{"compound": "Si(100)-(2×1), with one Cl on each dimer atom", "system": "reaction Cl* + Si2H6 → H* + SiH2(SiH3)Cl, 1.18 nm² cell", "method": "rev-vdW-DF2//r²SCAN+rVV10", "remark": "r2SCAN+rVV10 missed its lab check on barriers; a lower, reacted state exists", "activation barrier (from the adsorbed state) [eV]": 1.45}
{"compound": "Si0.5Ge0.5(100) (2×1) reconstruction with one F on each atom of the dimers", "system": "etch step F(g) → F (on its neighbour Si), with the surface's Si-Si parted (the first reaction of F• near the Ge-Si dimer bond of (*Ge)2(*SiF)GeF), surface area of 1.22 nm² per cell", "method": "HSE06-D3(BJ)//r²SCAN+rVV10", "remark": "this method missed its lab check on barriers; a barrierless path may exist; a lower path may exist; another bond may react more easily; its electronic state is in doubt; one random arrangement of the alloy; semilocal DFT tends to lower or remove radicals' barriers; the etchant has already bound at the start; the saddle may be that of another motion", "activation barrier (from the start of the path) [eV]": 0.35, "transition-state energy (relative to the separated reactants) [eV]": -2.31}
{"compound": "a-SiO2 with 4.1 OH/nm²", "system": "etch step (*O)2SiF(OH) + HF(g) + H2O(g) → (*O)2SiF2 + H2O(g) + H2O(g) (HF replacing OH, with H2O as the proton's relay), site with one Si atom initially bonded to one F (1.59 Å) and three O (1.59, 1.61, 1.63 Å), 1.45 nm² surface cell", "method": "ωB97M-V//r²SCAN+rVV10 with a CCSD(T) cluster correction", "remark": "r2SCAN+rVV10 missed its lab check on barriers; one patch of a glass that a learned potential made; one site of one small amorphous model; the products lie above the transition state; the reference surface relaxed to a lower form; the saddle covers only part of the step; the surface is metastable, as it has a lower form", "activation barrier (from the adsorbed state) [eV]": 0.66, "transition-state energy (relative to the separated reactants) [eV]": -0.50, "overall barrier (largest rise from any state to a later one, desorption included) [eV]": 1.00}